Within r2SCAN+rVV10, the band of the up-and-down vibration of H bonded to three Ru (mixed with the in-plane vibration of H bonded to three Ru; one mode per cell) at the reacting site before the step SiH3* → SiH2* + H* (earlier: SiH4 dissociates at its bond to H) on clean Ru(0001) (1.0 nm² cell) (remark: other bonds also changed, which the equation doesn't show) is found to have a relative contribution of the named vibration to the band of 76 %. Within r2SCAN+rVV10, the band of the bend of OH bonded to Si (mixed with the Si-O stretch of OH bonded to Si; motion of the slab's own bonds; the highest in wavenumber of 3 such; 2 modes per cell) at the reacting site before the step O-H* + O-Si(nPr)Cl2* → (O)2Si(nPr)Cl* + HCl (earlier: Si(nPr)Cl3 binds at O-H and loses Cl as HCl) on OH-terminated amorphous SiO₂ (4.1 OH nm⁻²) (1.5 nm² cell) (remark: one small patch, and a learned potential made the glass) is found to have a relative contribution of the named vibration to the band of 39 %. Within r2SCAN+rVV10, the band of the rock of CH3 bonded to Si (mixed with the antisymmetric Si-C stretch of CH3 bonded to Si; the 3rd highest in wavenumber of 3 such; 2 modes per cell) at the reacting site after the step O-H* + SiMe3(NMe2) → O-SiMe3* + HNMe2 on germanium (100)-(2×1) surface with one OH group and one hydrogen atom per dimer and the groups lined up on one side of the row (1.3 nm² cell) (remark: the product may have lower forms) is found to have a relative contribution of the named vibration to the band of 74 %. The band of the rock of CH3 bonded to N (the higher in wavenumber of 2 such; one mode per cell) at the reacting site after the step SiMe3(NMe2) → SiMe3* + NMe2* on bare InP(110) (1.5 nm² cell) was studied in r2SCAN+rVV10 (remark: the product may have lower forms), where its relative contribution of the named vibration to the band equals 75 %.